First-principles data

Task: estimate the HSE06 band edges on the r2SCAN+rVV10 line-up result for a wurtzite Al₀.₈₆B₀.₁₄N(0001) slab between two WSi₂(110) contacts held at equal potential (8 cation planes thick, ordered alloy with zigzag chains of the rarer cation, tetragonal WSi2 strained to fit the film, single domain) (remark: this method missed its lab check; an interface reacted).
Answer: electron Schottky barrier height with polarization pointing away from the interface 3.18 eV, Schottky barrier for electrons ΦBn (P toward the contact) 2.67 eV, p-type Schottky barrier with polarisation pointing away from the interface 2.66 eV and Schottky barrier for holes ΦBp (P toward the contact) 3.16 eV

Q: What does transition-state theory on RPBE//r2SCAN+rVV10 give for the reaction Al(CH3)2* → AlCH3* + CH3* (decomposition of an adsorbed fragment; the group's CH3 moves to a surface Ge atom that is three or more bonds from its site, and its Al atom bonds to a surface Ge atom that is bonded to its site) at neighbouring atoms of two dimers in one row (Ge-Al(CH3)2 and Ge-CH3) on clean Ge(001)-(2×1) apart from the reaction site (surface cell area 2.56 nm²) (remark: r2SCAN+rVV10 missed its lab check on barriers; a higher saddle may lie on the way; may be too high, as neighbouring dimers tilt alike at a saddle; the surface rearranged as it relaxed)?
A: The log10 of the rate constant in s⁻¹ from an intermediate at 300 °C is 7.3, the log10 of the rate constant in s⁻¹ from an intermediate at 400 °C is 8.2 and the log10 of the rate constant in s⁻¹ from an intermediate at 500 °C is 8.8.

Task: estimate the HSE06 result for the tungsten–silicon complex (W(Hf)–Si(Hf)) in baddeleyite-type hafnium oxide (charge 0, spin 1, about C1 symmetry, nucleus: W with 7 O at 2.03 to 2.36 Å, part of the defect and with the most spin) (remark: transition-metal guests' couplings missed their lab check; the orbital term is left out, and may be large; the isotropic part lacks core polarization; in a test radical the isotropic part was over 25% off the all-electron value).
Answer: anisotropic ¹⁸³W hyperfine coupling constant b (A∥ = a + 2b) 12.7 MHz

Q: What does PBEsol + Landauer transport give for Co at the Σ3(112)[11̄0] symmetric tilt GB in fcc Rh (dopant on Rh site, 5.65 dopant atoms/nm²) (remark: the same calculation in r2SCAN missed its lab check on pure metals' clean boundaries; the functionals differ widely on the added resistance; what a magnetic solute adds depends strongly on the functional; may not be converged)?
A: The ΔRA relative to the clean boundary is 0.030 fΩ m², the AR is 0.415 fΩ m², the average reflection probability R is 48.8 % and the Landauer–Büttiker conductance per unit area is 1.175 ×10¹⁵ S/m².

Task: estimate the optB88-vdW//rev-vdW-DF2 result for the reaction CH3CH2CH2* → CH3CHCH2* + H* on Si-terminated Mo5Si3(110) (remark: not checked against measurements).
Answer: ΔEr (each adsorbed species calculated separately) -0.37 eV

Q: What does PBEsol on rescaled r2SCAN geometries give for a freestanding 1.37 nm (112) film of Al₃Ti (titanium trialuminide) in I4/mmm (D0₂₂ structure, 6 atomic layers) (remark: not checked against measurements)?
A: The energy ΔE above the bulk crystalline phase (T = 0 K) is 0.240 eV per atom and the excess energy normalized by the nominal surface area at 0 K is 1.69 J m⁻².

Task: estimate the DD-PBE0 on HSE06 geometries result for Ca on Al's site next to Mg on Al's site in α-Al2O3 in R-3c (charge -1, spin 1/2, about C1 symmetry, nucleus: O with 3 Al at 1.85 to 1.97 Å and 1 Mg at 2.21 Å, 2.16 Å from the atom with the most spin).
Answer: Fermi contact hyperfine coupling a_iso of ¹⁷O -70.9 MHz, anisotropic ¹⁷O hyperfine coupling constant b (A∥ = a + 2b) -72.4 MHz, ¹⁷O nuclear quadrupole coupling e²Qq/h -7.01 MHz and N↑ − N↓ in the atom's Voronoi cell 0.435 electrons

Task: estimate the HSE06 result for the scandium–aluminum complex (Sc(Hf)–Al(Hf)) in HfZrO₄ (HZO) in Pc (polar orthorhombic phase, Hf and Zr in alternate (001) planes, charge -1, spin 1/2, about C1 symmetry, nucleus: Hf with 7 O at 2.05 to 2.25 Å, 3.65 Å from the atom with the most spin) (remark: this charge is never the stable one; the isotropic part lacks core polarization).
Answer: ¹⁷⁷Hf principal hyperfine coupling constant (smallest in magnitude) -5.81 MHz, intermediate-magnitude principal value of the ¹⁷⁷Hf hyperfine tensor -6.52 MHz and ¹⁷⁷Hf principal hyperfine coupling constant (largest in magnitude) -6.59 MHz

Task: estimate the PBEsol on HSE06 geometries result for the vacancy–fluorine complex (Va(O)–F(O)) in quartz-type germanium dioxide (0 charge state, S = 1/2, symmetry close to C1) (remark: this charge is never the stable one).
Answer: total fluorine spin population 0.01 electrons, total germanium spin population 0.57 electrons and total oxygen spin population 0.42 electrons

Task: estimate the rev-vdW-DF2 result for WSSe (Se-W-S upward) atop WSSe (S-W-Se upward) in the stacking halfway from AbA BcB to AbA CaC (in-plane lattice strained -4% along both axes, site letters run upward, cations lowercase and anions uppercase) (remark: not checked against measurements; sensitive to the choice of valence shells).
Answer: ΔE relative to AbA BcB stacking 11.96 meV per unit cell and vertical distance between the nearest atomic planes of adjacent layers 3.388 Å

Q: What does rev-vdW-DF2 give for inward diffusion of Cl at the Si-terminated C49-TiSi2(021) surface (axes a < c < b, 1.2 Cl atoms/nm², from its most stable site up to 2.37 Å deep to that 2.37 to 4.73 Å deep) (remark: not checked against measurements; the real surface would probably be partly covered by its own adatoms; metastable, as a structure with a displaced host atom lies over 1 eV lower; the saddle leads to a state with a displaced host atom; not the effective barrier, as the route passes a lower minimum that would trap the atom)?
A: The transition-state energy relative to the initial state, excluding zero-point energy is 1.85 eV.

Task: estimate the r2SCAN result for an O atom (bonded to 2 In and 1 Ga; 3.65 Å from the defect) at an O vacancy (charge +2; the missing O was bonded to 2 In and 1 Ga; nearest metals In at 1.4 Å, In at 2.5 Å, Zn at 2.9 Å, Ga at 3.0 Å and Zn at 3.3 Å) in amorphous In-Ga-Zn oxide (In:Ga:Zn = 5:1:3) (remark: not checked against measurements; a learned potential made the glass; includes a lasting rearrangement of the glass; without the cell's charged background, about 0.2 eV higher per unit of positive charge; with the core hole its sign may differ).
Answer: initial-state contribution to the O 1s binding energy shift from the average over O atoms in the defect-free film -0.35 eV and O 1s binding energy shift in the initial-state approximation, relative to the same atom without the defect -0.23 eV

Task: estimate the r2SCAN result for near-interfacial O_i defect in an a-Al₂O₃/a-SiO₂ stack (5.5 Å inside a-Al₂O₃ from interface 2, coordinated by 1 O (q = +2) or 2 Al (q = -2)) (remark: one site in one model; includes a wider rearrangement of the stack; the defect moves or rebonds away from this site; not converged with the cell's size; its depth differs with its charge; the same calculation in HSE06 missed its lab check).
Answer: (0/-2) charge transition level above the VBM of amorphous Al₂O₃ 1.52 eV

Task: estimate the r2SCAN on HSE06 geometries result for Hg on Ti's site in tetragonal SrTiO3 in I4/mcm (charge -1, spin 1/2, about C1 symmetry, nucleus: O with 1 Ti at 1.78 Å, 1 Hg at 2.24 Å and 3 Sr at 2.47 to 2.99 Å, 2.24 Å from the atom with the most spin) (remark: this charge is never the stable one; some of the distortion may be the host's own).
Answer: ¹⁷O nuclear quadrupole coupling e²Qq/h -1.47 MHz and N↑ − N↓ in the atom's Voronoi cell -0.006 electrons

Q: What does HSE06 give for tin hopping between interstitial positions in zincblende gallium phosphide in F4̄3m (path: the lowest for long-range travel, charge +2) (remark: a rival form or path lies close; not checked against measurements)?
A: The lowest principal value of the elastic dipole difference, saddle point minus orientation-averaged ground state (positive = expansive) is -3.7 eV, the intermediate principal component of the activation elastic dipole, saddle point minus orientation-averaged ground state (positive if it expands the crystal) is 0.4 eV and the largest principal value of the saddle-point elastic dipole tensor relative to the orientationally averaged ground-state dipole tensor (positive for lattice expansion) is 2.0 eV.

Task: estimate the r2SCAN result for a Ga atom (neighbours O at 1.77, 1.81, 1.86 and 1.90 Å; nearest metal Ga at 2.82 Å; 5.41 Å from the defect) at an O vacancy holding one H (charge 0; as H on metal; the missing O was bonded to 3 Ga; nearest metals Ga at 1.5 Å, Ga at 2.0 Å, Ga at 3.0 Å, Ga at 3.2 Å and Ga at 3.3 Å) in glassy Ga₂O₃ (remark: not checked against measurements; a learned potential made the glass; this method's Ga and In couplings were 30 to 70% too small in two measured radicals; the isotropic part lacks core polarization; this form is never the stable one in HSE06).
Answer: isotropic hyperfine parameter for ⁶⁹Ga 61.9 MHz, principal value of A(⁶⁹Ga) with the smallest magnitude 60.1 MHz, intermediate-magnitude principal component of the gallium-69 hyperfine interaction 60.2 MHz and ⁶⁹Ga hyperfine coupling Azz (largest-magnitude principal value) 65.3 MHz